Computed values

Within PBE0-D3(BJ) on a saddle from the learned potential OrbMol-v2, the gas-phase protolysis Ni(EtCp)2 + HCl → Ni(EtCp)Cl + EtCpH (EtCpH: 1-ethylcyclopentadiene) (remark: not checked against measurements; DFT didn't confirm this saddle) is found to have a transition-state electronic energy relative to the separated reactants (triplet path) of 28.5 kJ/mol.
the gas-phase silylation RhCl3 + Si2Cl6 → Rh(SiCl3)Cl2 + SiCl4 was studied in PBE0-D3(BJ) on a saddle from the learned potential OrbMol-v2 (remark: not checked against measurements; DFT didn't confirm this saddle; a ground state's spin is unsure), where its transition-state electronic energy relative to the separated reactants (singlet path) equals 66.4 kJ/mol.